protonolysis reaction WOF4(g) + PH3(g) → WO(PH2)F3(g) + HF(g) | transition-state theory with Eckart tunneling on ωB97M-V//ωB97X-D3(BJ) (remark: this method missed its lab check on rates) | log₁₀[k_∞(100 °C)/(cm³ molec⁻¹ s⁻¹)]: -30.0 | log₁₀[k_∞(200 °C)/(cm³ molec⁻¹ s⁻¹)]: -26.5 | log₁₀[k_∞(300 °C)/(cm³ molec⁻¹ s⁻¹)]: -24.1 | log₁₀[k_∞(400 °C)/(cm³ molec⁻¹ s⁻¹)]: -22.4
protolysis reaction PtF6(g) + CH3C(O)OH(g) → Pt(CH3C(O)O)F5(g) + HF(g) | transition-state theory with Eckart tunneling on ωB97M-V//ωB97X-D3(BJ) (remark: this method missed its lab check on rates; overstated, as the saddle lies below the reactants; strong spin-orbit coupling is left out) | log₁₀[k_∞(100 °C)/(cm³ molec⁻¹ s⁻¹)]: -10.0 | log₁₀[k_∞(200 °C)/(cm³ molec⁻¹ s⁻¹)]: -10.5 | log₁₀[k_∞(300 °C)/(cm³ molec⁻¹ s⁻¹)]: -10.7 | log₁₀[k_∞(400 °C)/(cm³ molec⁻¹ s⁻¹)]: -10.9
the gas-phase ligand exchange SnH2Cl2 + AlH3 → SnH3Cl + AlH2Cl | transition-state theory with Eckart tunneling on PW6B95-D3(BJ)//ωB97X-D3(BJ) (remark: not checked against measurements; part of the path wasn't followed, so the barrier may be higher; overstated, as the saddle lies below the reactants) | log₁₀[k_∞(100 °C)/(cm³ molec⁻¹ s⁻¹)]: -9.4 | log₁₀[k_∞(200 °C)/(cm³ molec⁻¹ s⁻¹)]: -9.3 | log₁₀[k_∞(300 °C)/(cm³ molec⁻¹ s⁻¹)]: -9.3 | log₁₀[k_∞(400 °C)/(cm³ molec⁻¹ s⁻¹)]: -9.5
ligand redistribution WOF4(g) + SiCl(CH3)3(g) → WOClF3(g) + SiF(CH3)3(g) | transition-state theory with Eckart tunneling on ωB97M-V//ωB97X-D3(BJ) (remark: not checked against measurements) | log₁₀[k_∞(100 °C)/(cm³ molec⁻¹ s⁻¹)]: -23.1 | log₁₀[k_∞(200 °C)/(cm³ molec⁻¹ s⁻¹)]: -21.5 | log₁₀[k_∞(300 °C)/(cm³ molec⁻¹ s⁻¹)]: -20.4 | log₁₀[k_∞(400 °C)/(cm³ molec⁻¹ s⁻¹)]: -19.6
protonolysis reaction BBr3(g) + CH3C(O)OH(g) → BBr2OC(CH3)(O)(g) + HBr(g) | transition-state theory with Eckart tunneling on r2SCAN-D4//ωB97X-D3(BJ) (remark: the same calculation in ωB97M-V missed its lab check on rates; overstated, as the saddle lies below the reactants) | log₁₀[k_∞(100 °C)/(cm³ molec⁻¹ s⁻¹)]: -10.3 | log₁₀[k_∞(200 °C)/(cm³ molec⁻¹ s⁻¹)]: -11.2 | log₁₀[k_∞(300 °C)/(cm³ molec⁻¹ s⁻¹)]: -11.8 | log₁₀[k_∞(400 °C)/(cm³ molec⁻¹ s⁻¹)]: -12.2
gas-phase Rh(C2H4)2(acac) + H2S oxidative addition yielding RhH(C2H4)2(acac)(SH), acac: acetylacetonate | transition-state theory with Eckart tunneling on PW6B95-D3(BJ)//ωB97X-D3(BJ) (remark: the same calculation in ωB97M-V missed its lab check on rates; may be far slower at low pressure) | log₁₀[k_∞(100 °C)/(cm³ molec⁻¹ s⁻¹)]: -23.1 | log₁₀[k_∞(200 °C)/(cm³ molec⁻¹ s⁻¹)]: -21.0 | log₁₀[k_∞(300 °C)/(cm³ molec⁻¹ s⁻¹)]: -19.6 | log₁₀[k_∞(400 °C)/(cm³ molec⁻¹ s⁻¹)]: -18.5
gas-phase reaction Ru(cyclo[CHCHCHCHN])(EtCp) + SiF(OSiH3)3 → Ru(cyclo[CHCHCHCHN])F + Si(OSiH3)3(cyclo[C(CH2CH3)CHCHCHCH]), second reactant: a molecular model of a fluoride; surface modeled: silica | transition-state theory with Eckart tunneling on ωB97M-V//ωB97X-D3(BJ) (remark: not checked against measurements; in ωB97M-V at 300 °C it's limited by the products' separation, so only an upper bound) | log₁₀[k_∞(100 °C)/(cm³ molec⁻¹ s⁻¹)]: -63.6 | log₁₀[k_∞(200 °C)/(cm³ molec⁻¹ s⁻¹)]: -52.0 | log₁₀[k_∞(300 °C)/(cm³ molec⁻¹ s⁻¹)]: -44.4 | log₁₀[k_∞(400 °C)/(cm³ molec⁻¹ s⁻¹)]: -39.6
the gas-phase protolysis MoO2(CH3O)Cl + CH3OH → MoO2(CH3O)2 + HCl | transition-state theory with Eckart tunneling on CCSD(T)//ωB97X-D3(BJ) (remark: the same calculation in ωB97M-V missed its lab check on rates; its basis overbinds saddles with such heavy atoms, so the barrier is probably too low) | log₁₀[k_∞(100 °C)/(cm³ molec⁻¹ s⁻¹)]: -18.4 | log₁₀[k_∞(200 °C)/(cm³ molec⁻¹ s⁻¹)]: -17.6 | log₁₀[k_∞(300 °C)/(cm³ molec⁻¹ s⁻¹)]: -17.1 | log₁₀[k_∞(400 °C)/(cm³ molec⁻¹ s⁻¹)]: -16.7
protonolysis reaction Sn(CH3)3(OH)(g) + H2O(g) → Sn(CH3)2(OH)2(g) + CH4(g) | transition-state theory with Eckart tunneling on ωB97M-V//ωB97X-D3(BJ) (remark: this method missed its lab check on rates) | log₁₀[k_∞(100 °C)/(cm³ molec⁻¹ s⁻¹)]: -31.7 | log₁₀[k_∞(200 °C)/(cm³ molec⁻¹ s⁻¹)]: -28.0 | log₁₀[k_∞(300 °C)/(cm³ molec⁻¹ s⁻¹)]: -25.5 | log₁₀[k_∞(400 °C)/(cm³ molec⁻¹ s⁻¹)]: -23.7
H + IrH(PF3)4 → H2 + Ir(PF3)4 (abstraction, gas phase) | transition-state theory with Eckart tunneling on ωB97M-V//ωB97X-D3(BJ) (remark: not checked against measurements; strong spin-orbit coupling is left out) | log₁₀[k_∞(100 °C)/(cm³ molec⁻¹ s⁻¹)]: -11.8 | log₁₀[k_∞(200 °C)/(cm³ molec⁻¹ s⁻¹)]: -11.5 | log₁₀[k_∞(300 °C)/(cm³ molec⁻¹ s⁻¹)]: -11.3 | log₁₀[k_∞(400 °C)/(cm³ molec⁻¹ s⁻¹)]: -11.2
the gas-phase abstraction Ir(cod)Cp + H → Ir(cyclo[CH2CH2CHCHCH2CHCHCH])Cp + H2, cod: 1,5-cyclooctadiene | transition-state theory with Eckart tunneling on PW6B95-D3(BJ)//ωB97X-D3(BJ) (remark: not checked against measurements) | log₁₀[k_∞(100 °C)/(cm³ molec⁻¹ s⁻¹)]: -11.7 | log₁₀[k_∞(200 °C)/(cm³ molec⁻¹ s⁻¹)]: -11.5 | log₁₀[k_∞(300 °C)/(cm³ molec⁻¹ s⁻¹)]: -11.3 | log₁₀[k_∞(400 °C)/(cm³ molec⁻¹ s⁻¹)]: -11.2
the gas-phase protolysis Nb(N(CH3)2)5 + CH3CH(CH3)OH → Nb(CH3CH(CH3)O)(N(CH3)2)4 + HN(CH3)2 | transition-state theory with Eckart tunneling on ωB97M-V//ωB97X-D3(BJ) (remark: this method missed its lab check on rates; overstated, as the saddle lies below the reactants) | log₁₀[k_∞(100 °C)/(cm³ molec⁻¹ s⁻¹)]: -14.7 | log₁₀[k_∞(200 °C)/(cm³ molec⁻¹ s⁻¹)]: -15.2 | log₁₀[k_∞(300 °C)/(cm³ molec⁻¹ s⁻¹)]: -15.4 | log₁₀[k_∞(400 °C)/(cm³ molec⁻¹ s⁻¹)]: -15.6
gas-phase protolysis Pt(MeCp)(CH3)3 + CH3SH → Pt(CH3S)(MeCp)(CH3)2 + CH4 | transition-state theory with Eckart tunneling on PBE0-D3(BJ)//ωB97X-D3(BJ) (remark: the same calculation in ωB97M-V missed its lab check on rates) | log₁₀[k_∞(100 °C)/(cm³ molec⁻¹ s⁻¹)]: -30.6 | log₁₀[k_∞(200 °C)/(cm³ molec⁻¹ s⁻¹)]: -27.3 | log₁₀[k_∞(300 °C)/(cm³ molec⁻¹ s⁻¹)]: -25.1 | log₁₀[k_∞(400 °C)/(cm³ molec⁻¹ s⁻¹)]: -23.5
gas-phase oxygen transfer Ru(CH3)Cp(CO) + N2O → RuO(CH3)Cp(CO) + N2 | transition-state theory with Eckart tunneling on ωB97M-V//ωB97X-D3(BJ) (remark: this method missed its lab check on rates; spin-contaminated; needs a change of spin, so may be far slower; a far lower saddle may exist) | log10(k_∞/cm³ molecule⁻¹ s⁻¹) at 100 °C on the singlet surface: -22.5 | log10(k_∞/cm³ molecule⁻¹ s⁻¹) at 200 °C on the singlet surface: -20.7 | log10(k_∞/cm³ molecule⁻¹ s⁻¹) at 300 °C on the singlet surface: -19.5 | log10(k_∞/cm³ molecule⁻¹ s⁻¹) at 400 °C on the singlet surface: -18.6
gas-phase abstraction by H from Zr(N(CH3)2)4, giving Zr(CH3NCH2)(N(CH3)2)3 + H2 | transition-state theory with Eckart tunneling on ωB97M-V//ωB97X-D3(BJ) (remark: not checked against measurements) | log₁₀[k_∞(100 °C)/(cm³ molec⁻¹ s⁻¹)]: -11.9 | log₁₀[k_∞(200 °C)/(cm³ molec⁻¹ s⁻¹)]: -11.5 | log₁₀[k_∞(300 °C)/(cm³ molec⁻¹ s⁻¹)]: -11.3 | log₁₀[k_∞(400 °C)/(cm³ molec⁻¹ s⁻¹)]: -11.0
protolytic ligand exchange Al(CH3CH(CH3)O)(CH3)2 + N2H4 → Al(CH3CH(CH3)O)(NH2NH)(CH3) + CH4 in the gas phase | transition-state theory with Eckart tunneling on PW6B95-D3(BJ)//ωB97X-D3(BJ) (remark: the same calculation in ωB97M-V missed its lab check on rates) | log₁₀[k_∞(100 °C)/(cm³ molec⁻¹ s⁻¹)]: -18.5 | log₁₀[k_∞(200 °C)/(cm³ molec⁻¹ s⁻¹)]: -17.9 | log₁₀[k_∞(300 °C)/(cm³ molec⁻¹ s⁻¹)]: -17.4 | log₁₀[k_∞(400 °C)/(cm³ molec⁻¹ s⁻¹)]: -17.0
gas-phase ligand exchange MoO2F2 + (CH3)3CNH2 → MoO2((CH3)3CNH)F + HF | transition-state theory with Eckart tunneling on PBE0-D3(BJ)//ωB97X-D3(BJ) (remark: the same calculation in ωB97M-V missed its lab check on rates) | log₁₀[k_∞(100 °C)/(cm³ molec⁻¹ s⁻¹)]: -17.5 | log₁₀[k_∞(200 °C)/(cm³ molec⁻¹ s⁻¹)]: -17.1 | log₁₀[k_∞(300 °C)/(cm³ molec⁻¹ s⁻¹)]: -16.7 | log₁₀[k_∞(400 °C)/(cm³ molec⁻¹ s⁻¹)]: -16.5
gas-phase reaction HfCpCl3 + Si(NH2)(OSiH3)3 → Hf(NHSi(OSiH3)3)CpCl2 + HCl, second reactant: a molecular model of an amino group on oxide; surface modeled: silicon oxynitride | transition-state theory with Eckart tunneling on PBE0-D3(BJ)//ωB97X-D3(BJ) (remark: not checked against measurements; another of the model's groups binds in the highest saddle, which may lie too low) | log₁₀[k_∞(100 °C)/(cm³ molec⁻¹ s⁻¹)]: -23.8 | log₁₀[k_∞(200 °C)/(cm³ molec⁻¹ s⁻¹)]: -22.8 | log₁₀[k_∞(300 °C)/(cm³ molec⁻¹ s⁻¹)]: -22.1 | log₁₀[k_∞(400 °C)/(cm³ molec⁻¹ s⁻¹)]: -21.5
the gas-phase oxidative addition CoCl2 + CH3OH → CoH(CH3O)Cl2 | transition-state theory with Eckart tunneling on CCSD(T)//ωB97X-D3(BJ) (remark: the same calculation in ωB97M-V missed its lab check on rates; a large T1 diagnostic; needs a change of spin, so may be far slower; may be far slower at low pressure; a path in another spin may be far faster; its basis overbinds saddles with such heavy atoms, so the barrier is probably too low) | log10 of the high-pressure-limit rate constant (cm³ molecule⁻¹ s⁻¹) at 100 °C for the doublet pathway: -42.4 | log10 of the high-pressure-limit rate constant (cm³ molecule⁻¹ s⁻¹) at 200 °C for the doublet pathway: -36.3 | log10 of the high-pressure-limit rate constant (cm³ molecule⁻¹ s⁻¹) at 300 °C for the doublet pathway: -32.2 | log10 of the high-pressure-limit rate constant (cm³ molecule⁻¹ s⁻¹) at 400 °C for the doublet pathway: -29.3
gas-phase addition Ir(Me-amd)(CO)2 + SiH2Cl2 = Ir(Me-amd)(SiH2Cl)Cl(CO)2, Me-amd: N,N'-dimethylacetamidinate | transition-state theory with Eckart tunneling on r2SCAN-D4//ωB97X-D3(BJ) (remark: the same calculation in ωB97M-V missed its lab check on rates; may be far slower at low pressure) | log₁₀[k_∞(100 °C)/(cm³ molec⁻¹ s⁻¹)]: -24.6 | log₁₀[k_∞(200 °C)/(cm³ molec⁻¹ s⁻¹)]: -22.7 | log₁₀[k_∞(300 °C)/(cm³ molec⁻¹ s⁻¹)]: -21.5 | log₁₀[k_∞(400 °C)/(cm³ molec⁻¹ s⁻¹)]: -20.6
gas-phase protolysis NbH3Cp2 + N2H4 → NbH3(NH2NH)Cp + CpH | transition-state theory with Eckart tunneling on PBE0-D3(BJ)//ωB97X-D3(BJ) (remark: the same calculation in ωB97M-V missed its lab check on rates) | log₁₀[k_∞(100 °C)/(cm³ molec⁻¹ s⁻¹)]: -31.5 | log₁₀[k_∞(200 °C)/(cm³ molec⁻¹ s⁻¹)]: -27.9 | log₁₀[k_∞(300 °C)/(cm³ molec⁻¹ s⁻¹)]: -25.5 | log₁₀[k_∞(400 °C)/(cm³ molec⁻¹ s⁻¹)]: -23.8
ligand redistribution SiH2ClCH2CH3(g) + Zn(C2H5)2(g) → SiH2(CH2CH3)2(g) + Zn(C2H5)Cl(g) | transition-state theory with Eckart tunneling on ωB97M-V//ωB97X-D3(BJ) (remark: not checked against measurements) | log₁₀[k_∞(100 °C)/(cm³ molec⁻¹ s⁻¹)]: -29.3 | log₁₀[k_∞(200 °C)/(cm³ molec⁻¹ s⁻¹)]: -26.5 | log₁₀[k_∞(300 °C)/(cm³ molec⁻¹ s⁻¹)]: -24.6 | log₁₀[k_∞(400 °C)/(cm³ molec⁻¹ s⁻¹)]: -23.3
gas-phase protolysis Rh(acac)(cod) + (CH3)2NNH2 → Rh(CH3N(CH3)NH)(cod) + Hacac, Hacac: acetylacetone (enol), acac: acetylacetonate, cod: 1,5-cyclooctadiene | transition-state theory with Eckart tunneling on PW6B95-D3(BJ)//ωB97X-D3(BJ) (remark: the same calculation in ωB97M-V missed its lab check on rates) | log₁₀[k_∞(100 °C)/(cm³ molec⁻¹ s⁻¹)]: -27.8 | log₁₀[k_∞(200 °C)/(cm³ molec⁻¹ s⁻¹)]: -25.3 | log₁₀[k_∞(300 °C)/(cm³ molec⁻¹ s⁻¹)]: -23.7 | log₁₀[k_∞(400 °C)/(cm³ molec⁻¹ s⁻¹)]: -22.5
protolysis reaction Co(CH2CHCH2)(CO)3(g) + CH3CH(CH3)OH(g) → Co(CH3CH(CH3)O)(CO)3(g) + CH3CHCH2(g) | transition-state theory with Eckart tunneling on PBE0-D3(BJ)//ωB97X-D3(BJ) (remark: the same calculation in ωB97M-V missed its lab check on rates; needs a change of spin, so may be far slower; another path, which needs no crossing of spins, may set the rate) | log10 of the HPL rate coefficient (cm³ molecule⁻¹ s⁻¹) on the triplet PES at 100 °C: -27.3 | log10 of the HPL rate coefficient (cm³ molecule⁻¹ s⁻¹) on the triplet PES at 200 °C: -24.5 | log10 of the HPL rate coefficient (cm³ molecule⁻¹ s⁻¹) on the triplet PES at 300 °C: -22.6 | log10 of the HPL rate coefficient (cm³ molecule⁻¹ s⁻¹) on the triplet PES at 400 °C: -21.3
the gas-phase reaction Mo(MeCp)(CO)(NO) + Si(CH3)(OSiH3)3 → Mo(Si(OSiH3)3)(MeCp)(CH3)(CO)(NO), second reactant: a molecular model of a methyl; surface modeled: a low-k organosilicate | transition-state theory with Eckart tunneling on PW6B95-D3(BJ)//ωB97X-D3(BJ) (remark: not checked against measurements; part of the path wasn't followed, so the barrier may be higher; overstated, as the saddle lies below the reactants; the pair may be trapped as a complex) | log₁₀[k_∞(100 °C)/(cm³ molec⁻¹ s⁻¹)]: -15.6 | log₁₀[k_∞(200 °C)/(cm³ molec⁻¹ s⁻¹)]: -16.0 | log₁₀[k_∞(300 °C)/(cm³ molec⁻¹ s⁻¹)]: -16.1 | log₁₀[k_∞(400 °C)/(cm³ molec⁻¹ s⁻¹)]: -16.2
protolysis reaction InCl3(g) + CH3C(O)OH(g) → In(CH3C(O)O)Cl2(g) + HCl(g) | transition-state theory with Eckart tunneling on PW6B95-D3(BJ)//ωB97X-D3(BJ) (remark: the same calculation in ωB97M-V missed its lab check on rates; overstated, as the saddle lies below the reactants) | log₁₀[k_∞(100 °C)/(cm³ molec⁻¹ s⁻¹)]: -14.1 | log₁₀[k_∞(200 °C)/(cm³ molec⁻¹ s⁻¹)]: -14.2 | log₁₀[k_∞(300 °C)/(cm³ molec⁻¹ s⁻¹)]: -14.2 | log₁₀[k_∞(400 °C)/(cm³ molec⁻¹ s⁻¹)]: -14.2
protonolysis reaction NbCl2F3(g) + HCl(g) → NbCl3F2(g) + HF(g) | transition-state theory with Eckart tunneling on r2SCAN-D4//ωB97X-D3(BJ) (remark: the same calculation in ωB97M-V missed its lab check on rates) | log₁₀[k_∞(100 °C)/(cm³ molec⁻¹ s⁻¹)]: -16.0 | log₁₀[k_∞(200 °C)/(cm³ molec⁻¹ s⁻¹)]: -15.4 | log₁₀[k_∞(300 °C)/(cm³ molec⁻¹ s⁻¹)]: -15.1 | log₁₀[k_∞(400 °C)/(cm³ molec⁻¹ s⁻¹)]: -14.8
the gas-phase reaction Hf(CH3)2Cp2 + HOSiH2OSiH2OH → Hf(OSiH2OSiH2OH)(CH3)2Cp + CpH, path: direct proton transfer from the second OH; second reactant: a molecular model of a pair of neighbouring silanols; surface modeled: silica | transition-state theory with Eckart tunneling on r2SCAN-D4//ωB97X-D3(BJ) (remark: not checked against measurements; part of the path wasn't followed, so the barrier may be higher) | log₁₀[k_∞(100 °C)/(cm³ molec⁻¹ s⁻¹)]: -21.5 | log₁₀[k_∞(200 °C)/(cm³ molec⁻¹ s⁻¹)]: -20.7 | log₁₀[k_∞(300 °C)/(cm³ molec⁻¹ s⁻¹)]: -20.2 | log₁₀[k_∞(400 °C)/(cm³ molec⁻¹ s⁻¹)]: -19.8
the gas-phase ligand exchange Ir(hfac)(CO)2 + BH3 → IrH(CO)2 + BH2OC(CF3)(CHC(CF3)(O)), hfac: hexafluoroacetylacetonate | transition-state theory with Eckart tunneling on PBE0-D3(BJ)//ωB97X-D3(BJ) (remark: not checked against measurements; overstated, as the saddle lies below the reactants) | log₁₀[k_∞(100 °C)/(cm³ molec⁻¹ s⁻¹)]: -13.8 | log₁₀[k_∞(200 °C)/(cm³ molec⁻¹ s⁻¹)]: -13.7 | log₁₀[k_∞(300 °C)/(cm³ molec⁻¹ s⁻¹)]: -13.6 | log₁₀[k_∞(400 °C)/(cm³ molec⁻¹ s⁻¹)]: -13.5
gas-phase protolysis TaH3Cp2 + HI → TaH2Cp2I + H2 | transition-state theory with Eckart tunneling on r2SCAN-D4//ωB97X-D3(BJ) (remark: the same calculation in ωB97M-V missed its lab check on rates) | log₁₀[k_∞(100 °C)/(cm³ molec⁻¹ s⁻¹)]: -19.3 | log₁₀[k_∞(200 °C)/(cm³ molec⁻¹ s⁻¹)]: -17.9 | log₁₀[k_∞(300 °C)/(cm³ molec⁻¹ s⁻¹)]: -16.9 | log₁₀[k_∞(400 °C)/(cm³ molec⁻¹ s⁻¹)]: -16.2
gas-phase abstraction Al(CH3CH(CH3)O)(CH3)2 + NH2 → Al(CH3CH(CH3)O)(CH2)(CH3) + NH3 | transition-state theory with Eckart tunneling on PW6B95-D3(BJ)//ωB97X-D3(BJ) (remark: overstated, as the saddle lies below the reactants) | log₁₀[k_∞(100 °C)/(cm³ molec⁻¹ s⁻¹)]: -11.1 | log₁₀[k_∞(200 °C)/(cm³ molec⁻¹ s⁻¹)]: -11.7 | log₁₀[k_∞(300 °C)/(cm³ molec⁻¹ s⁻¹)]: -12.1 | log₁₀[k_∞(400 °C)/(cm³ molec⁻¹ s⁻¹)]: -12.3
ligand redistribution WH3Cl2(g) + SiH4(g) → WH4Cl(g) + SiH3Cl(g) | transition-state theory with Eckart tunneling on PW6B95-D3(BJ)//ωB97X-D3(BJ) (remark: not checked against measurements; strong spin-orbit coupling is left out) | log₁₀[k_∞(100 °C)/(cm³ molec⁻¹ s⁻¹)]: -23.6 | log₁₀[k_∞(200 °C)/(cm³ molec⁻¹ s⁻¹)]: -21.4 | log₁₀[k_∞(300 °C)/(cm³ molec⁻¹ s⁻¹)]: -19.9 | log₁₀[k_∞(400 °C)/(cm³ molec⁻¹ s⁻¹)]: -18.9